## bare W(110) surface versus an amorphous Si3N4 surface with 4.3 NH2 per nm² and 4.3 NH per nm², initial uptake of dicarbonyl(methylcyclopentadienyl)(nitrosyl)molybdenum after the inhibitor acetylacetone (enol) (100 Pa; a layer with a one-molecule gap in each cell wherever it stays), precursor supplied at 10 Pa
transition-state theory on optB88-vdW//r2SCAN+rVV10 (no better than guessing on published processes) results
remark: r2SCAN+rVV10 missed its lab check on sticking probabilities; first steps on ideal surfaces, not a film's selectivity; one patch of a glass that a learned potential made; the slab has a lower form; this approach missed its lab check on selectivity; uptake on W(110) may be too high
log10 of the uptake rate on W(110) over that on Si3N4 (150 °C): 13.7
log10 of the uptake rate on W(110) over that on Si3N4 (250 °C): 12.0
log10 of the uptake rate on W(110) over that on Si3N4 (350 °C): 10.9